Simulation summary

Crystal	Symmetry	System	Method	Result
germanium diselenide (GeSe2)	-	ultrathin sheet, bilayer, parallel stacking, Se over Se	r2SCAN+D3(BJ)	computed direct band gap 0.690 eV
Hf1 S4 Se4 Sn3	Cm	superlattice with a 2 + 2 repeat	PBE+D3(BJ)	average distance from S to its 3 nearest neighbors 2.594 angstrom; average distance from Se to its 3 nearest neighbors 2.705 angstrom
C1 N1 Ta2	P-6m2	superlattice with a 1 + 1 repeat	MACE-MPA-0 (machine-learned potential)	average volume per atom 11.3 Å³ per atom
In2AlGaSb4	Pm	1 + 1 superlattice	DFT (LDA)	computed Eg 0.00 eV